First-principles data

## Si2Ta (P3212, No. 153), Ge_Si defect, substituted fraction x = 1/18
r²SCAN results
DOS near EF (about ±0.4 eV): 0.286 states/eV per atom